DFT results

formula & system & theory & remark & result \\
\hline
aqueous equilibrium [Y(H2O)8]³⁺ + C6H5O7³⁻ ⇌ [Y(C6H5O7)(H2O)5] + 3 H2O & ligand, in any protonation state: citrate & PBE0-D3(BJ)/SMD//B3LYP-D4 with no outer waters & the same calculation in ωB97M-V/SMD missed its lab check; the method's mean absolute error on like measurements is 8.8 log units & base-10 logarithm of the binding constant K at 25 °C 23.9 \\
displacement of one H2O from [Pd(H2O)4]²⁺(aq) by C3H3N2⁻(aq) to form [Pd(C3H4N2)(OH)(H2O)2]⁺(aq) & ligand, in any protonation state: pyrazole & ωB97M-V/SMD//B3LYP-D4 with 12 explicit outer waters & this method missed its lab check; the method's mean absolute error on like measurements is 1.8 log units; a structure keeps a stray imaginary mode & base-10 logarithm of the binding constant K at 25 °C 19.9; standard free energy of reaction (ΔG°_r, 25 °C) -113.8 kJ mol⁻¹ \\
the aqueous equilibrium [RuF4(H2O)2]⁻ + F⁻ ⇌ [RuF5(H2O)]²⁻ + H2O & - & ωB97M-V/SMD//B3LYP-D4 with 12 explicit outer waters & this method missed its lab check; the method's mean absolute error on like measurements is 1.8 log units & base-10 logarithm of the binding constant K at 25 °C -3.8; standard free energy of reaction (ΔG°_r, 25 °C) 21.8 kJ mol⁻¹ \\
the aqueous equilibrium [Bi(H2O)8]³⁺ + F⁻ ⇌ [BiF(H2O)7]²⁺ + H2O & - & PBE0-D3(BJ)/SMD//B3LYP-D4 with 12 explicit outer waters & the same calculation in ωB97M-V/SMD missed its lab check; the method's mean absolute error on like measurements is 2.2 log units & base-10 logarithm of the binding constant K at 25 °C 3.3 \\
aqueous-phase ligand exchange equilibrium [Ru(H2O)6]³⁺ + N2H4 ⇄ [Ru(N2H4)(H2O)5]³⁺ + H2O & ligand, in any protonation state: hydrazine & ωB97M-V/SMD//B3LYP-D4 with no outer waters & this method missed its lab check; the method's mean absolute error on like measurements is 8.1 log units & base-10 logarithm of the binding constant K at 25 °C 13.0; standard free energy of reaction (ΔG°_r, 25 °C) -74.0 kJ mol⁻¹ \\
aqueous-phase ligand exchange equilibrium [Ru(C3H4N2)(H2O)5]³⁺ + C3H4N2 ⇄ [Ru(C3H4N2)2(H2O)4]³⁺ + H2O & ligand, in any protonation state: pyrazole & LC-ωPBE-D3(BJ)/SMD//B3LYP-D4 with no outer waters & the same calculation in ωB97M-V/SMD missed its lab check; the method's mean absolute error on like measurements is 8.8 log units & base-10 logarithm of the binding constant K at 25 °C 8.7 \\
the aqueous equilibrium [Zn(NH3)5]²⁺ + NH3 ⇌ [Zn(NH3)6]²⁺ & - & DLPNO-CCSD(T)/CBS//B3LYP-D4 plus ωB97M-V/SMD solvation with no outer waters & the same calculation in ωB97M-V/SMD missed its lab check; the method's mean absolute error on like measurements is 9.5 log units & base-10 logarithm of the binding constant K at 25 °C -2.2 \\
complex formation equilibrium [La(H2O)9]³⁺ + C2O4²⁻ ⇄ [La(C2O4)(H2O)7]⁺ + 2 H2O in aqueous medium & ligand, in any protonation state: oxalate & ωB97M-V/C-PCM//B3LYP-D4 with no outer waters & the same calculation in ωB97M-V/SMD missed its lab check & base-10 logarithm of the binding constant K at 25 °C 21.1 \\
ligand substitution in water ([Cu(H2O)4]⁺ + CH5N ⇄ [Cu(CH5N)(H2O)3]⁺ + H2O) & ligand, in any protonation state: methylamine & DLPNO-CCSD(T)/CBS//B3LYP-D4 plus ωB97M-V/SMD solvation with no outer waters & the same calculation in ωB97M-V/SMD missed its lab check; the method's mean absolute error on like measurements is 9.5 log units & base-10 logarithm of the binding constant K at 25 °C 7.6 \\
reaction [Cd(H2O)7]²⁺ + C6H4O2²⁻ ⇌ [Cd(C6H4O2)(H2O)3] + 4 H2O in aqueous solution & ligand, in any protonation state: catecholate & PBE0-D3(BJ)/SMD//B3LYP-D4 with 12 explicit outer waters & the same calculation in ωB97M-V/SMD missed its lab check; the method's mean absolute error on like measurements is 2.2 log units & base-10 logarithm of the binding constant K at 25 °C 14.5 \\
reaction [Zn(H2O)6]²⁺ + C2H6O7P2²⁻ ⇌ [Zn(C2H6O7P2)(H2O)4] + 2 H2O in aqueous solution & ligand, in any protonation state: 1-hydroxyethane-1,1-diphosphonate & r2SCAN-D4/SMD//B3LYP-D4 with no outer waters & the same calculation in ωB97M-V/SMD missed its lab check; the method's mean absolute error on like measurements is 8.8 log units & base-10 logarithm of the binding constant K at 25 °C 12.4 \\
reaction of [Ba(H2O)9]²⁺ with C2H3O2⁻ in water to give [Ba(C2H3O2)(H2O)7]⁺ and 2 H2O & ligand, in any protonation state: acetate & PBE0-D3(BJ)/SMD//B3LYP-D4 with 12 explicit outer waters & the same calculation in ωB97M-V/SMD missed its lab check; the method's mean absolute error on like measurements is 2.2 log units & base-10 logarithm of the binding constant K at 25 °C 1.7 \\
the aqueous equilibrium [Al(SO4)(H2O)5]⁺ + SO4²⁻ ⇌ [Al(SO4)2(H2O)4]⁻ + H2O & ligand, in any protonation state: sulfate & r2SCAN-D4/SMD//B3LYP-D4 with 12 explicit outer waters & the same calculation in ωB97M-V/SMD missed its lab check; the method's mean absolute error on like measurements is 1.9 log units & base-10 logarithm of the binding constant K at 25 °C 1.6 \\
formation of [Ni(C4H13N3)(H2O)3]²⁺ from [Ni(H2O)6]²⁺ and C4H13N3 with release of 3 H2O in aqueous solution & ligand, in any protonation state: diethylenetriamine & PBE0-D3(BJ)/SMD//B3LYP-D4 with 12 explicit outer waters & the same calculation in ωB97M-V/SMD missed its lab check; the method's mean absolute error on like measurements is 2.2 log units & base-10 logarithm of the binding constant K at 25 °C 17.1 \\
[La(H2O)9]³⁺(aq) + H3SiO4⁻(aq) ⇌ [La(H3SiO4)(H2O)7]²⁺(aq) + 2 H2O & ligand, in any protonation state: silicate & ωB97M-V/SMD//B3LYP-D4 with 12 explicit outer waters & this method missed its lab check; the method's mean absolute error on like measurements is 1.8 log units & base-10 logarithm of the binding constant K at 25 °C 1.9; standard free energy of reaction (ΔG°_r, 25 °C) -10.7 kJ mol⁻¹ \\
complex-formation equilibrium Fe(C3H2O4)(H2O)4⁺ + C3H2O4²⁻ = Fe(C3H2O4)2(H2O)2⁻ + 2 H2O in aqueous medium & ligand, in any protonation state: malonate & LC-ωPBE-D3(BJ)/SMD//B3LYP-D4 with no outer waters & the same calculation in ωB97M-V/SMD missed its lab check; the method's mean absolute error on like measurements is 8.8 log units & base-10 logarithm of the binding constant K at 25 °C 19.7 \\
the aqueous equilibrium [Ga(NH3)4(H2O)2]³⁺ + NH3 ⇌ [Ga(NH3)5(H2O)]³⁺ + H2O & - & LC-ωPBE-D3(BJ)/SMD//B3LYP-D4 with no outer waters & the same calculation in ωB97M-V/SMD missed its lab check; the method's mean absolute error on like measurements is 8.8 log units & base-10 logarithm of the binding constant K at 25 °C 6.1 \\
the aqueous equilibrium [MnCl(H2O)5]⁺ + Cl⁻ ⇌ [MnCl2(H2O)4] + H2O & - & PBE0-D3(BJ)/SMD//B3LYP-D4 with 12 explicit outer waters & the same calculation in ωB97M-V/SMD missed its lab check; the method's mean absolute error on like measurements is 2.2 log units & base-10 logarithm of the binding constant K at 25 °C 1.3 \\
reaction [Ba(H2O)9]²⁺ + C4H4O6²⁻ ⇌ [Ba(C4H4O6)(H2O)7] + 2 H2O in aqueous solution & ligand, in any protonation state: L-tartrate & LC-ωPBE-D3(BJ)/SMD//B3LYP-D4 with no outer waters & the same calculation in ωB97M-V/SMD missed its lab check; the method's mean absolute error on like measurements is 8.8 log units & base-10 logarithm of the binding constant K at 25 °C 2.0 \\
aqueous-phase ligand exchange equilibrium [Fe(H2O)6]³⁺ + C2H7NO ⇄ [Fe(C2H7NO)(H2O)5]³⁺ + H2O & ligand, in any protonation state: ethanolamine & r2SCAN-D4/SMD//B3LYP-D4 with 12 explicit outer waters & the same calculation in ωB97M-V/SMD missed its lab check; the method's mean absolute error on like measurements is 1.9 log units & base-10 logarithm of the binding constant K at 25 °C 6.2 \\
displacement of one H2O from [Zn(H2O)6]²⁺(aq) by C2H2N3⁻(aq) to form [Zn(C2H2N3)(H2O)5]⁺(aq) & ligand, in any protonation state: 1,2,3-triazole & PBE0-D3(BJ)/SMD//B3LYP-D4 with 12 explicit outer waters & the same calculation in ωB97M-V/SMD missed its lab check; the method's mean absolute error on like measurements is 2.2 log units & base-10 logarithm of the binding constant K at 25 °C 5.7 \\
[Ru(NH3)(H2O)5]²⁺ + NH3 ⇌ [Ru(NH3)2(H2O)4]²⁺ + H2O in water & - & ωB97M-V/SMD//B3LYP-D4 with no outer waters & this method missed its lab check; the method's mean absolute error on like measurements is 8.1 log units & base-10 logarithm of the binding constant K at 25 °C 8.6; standard free energy of reaction (ΔG°_r, 25 °C) -49.0 kJ mol⁻¹ \\
aqueous-phase ligand exchange [Co(C2O4)(H2O)4] + C2O4²⁻ → [Co(C2O4)2(H2O)2]²⁻ + 2 H2O & ligand, in any protonation state: oxalate & ωB97M-V/SMD//B3LYP-D4 with no outer waters & this method missed its lab check; the method's mean absolute error on like measurements is 8.1 log units & base-10 logarithm of the binding constant K at 25 °C 9.9; standard free energy of reaction (ΔG°_r, 25 °C) -56.2 kJ mol⁻¹ \\
inner-sphere complex formation in water ([Co(H2O)6]³⁺ + Cl⁻ ⇌ [CoCl(H2O)5]²⁺ + H2O) & - & r2SCAN-D4/SMD//B3LYP-D4 with 12 explicit outer waters & the same calculation in ωB97M-V/SMD missed its lab check; the method's mean absolute error on like measurements is 1.9 log units & base-10 logarithm of the binding constant K at 25 °C 1.0 \\